Calculations on the Si_C–Mg_C pair in diamond (C) (charge -1, spin 1/2, about Cs symmetry, nucleus: C with 4 C at 1.51 to 1.55 Å, 4.41 Å from the atom with the most spin, mean of 2 alike) with DD-PBE0 on HSE06 geometries yield an isotropic ¹³C hyperfine coupling a of 13.7 MHz, an axial ¹³C hyperfine coupling b (A∥ = a + 2b) of 1.06 MHz and a net spin on the atom (in its Voronoi cell) of 0.012 electrons.
With r2SCAN on HSE06 geometries, we obtain for the N_C–Be_Si pair in 4H-SiC (4H polytype, charge 0, spin 1/2, on the hexagonal site of C and the hexagonal site of Si, about Cs symmetry, nucleus: C with 3 Si at 1.86 Å, with the most spin) (remark: in a test radical the isotropic part was over 25% off the all-electron value) an isotropic ¹³C hyperfine coupling a of 91.9 MHz and an axial ¹³C hyperfine coupling b (A∥ = a + 2b) of 46.2 MHz.